First-principles data

| compound | symmetry | case | method | remark | net spin moment of the cell [μB] | largest spin moment on one atom [μB] |
|---|---|---|---|---|---|---|
| Ba3Zr2O7 | I4/mmm, No. 139 | substitutional P impurity at the O site (site 3 of 3), substituted fraction x = 1/14 | vdW-DF2 | doubtful | 0.333 | 0.224 |
| CsRbNi2Cl6 | P-6m2, No. 187 | neutral interstitial F, supercell of 30 atoms | DFT-PBE | - | 11 | 1.460 |
| BiFe2AlO6 | R3, No. 146 | neutral Al-site vacancy, supercell of 40 atoms | r2SCAN+rVV10 | - | 3 | 3.782 |
| ZrPtSi | F-43m | neutral Li interstitial, 24-atom cell | DFT-PBEsol | doubtful | 0.335 | 0.015 |
| ordered ZnS0.6Se0.4 | Cm, No. 8 | neutral Zn-site vacancy (site 4 of 5), supercell of 30 atoms | DFT-PBEsol | doubtful | 0.306 | 0.037 |
| Al3PAsSb | P3m1, No. 156 | substitutional Si impurity at the Al site (next to 3 As and 1 Sb), 8.33% Si substitution | DFT (LDA) | doubtful | 0.439 | 0.085 |
| Li6NiCl8 | Fm-3m, No. 225 | substitutional Zn impurity at the Li site, 16.7% Zn substitution | DFT-PBE | - | 1 | 0.867 |
| ordered AlP0.4As0.6 | R3m, No. 160 | substitutional Zn impurity at the Al site (site 2 of 5), substituted fraction x = 1/20 | DFT-PBEsol | doubtful: the moment doesn't fit the electron count, so bands are partly filled on this k-mesh | 0.522 | 0.045 |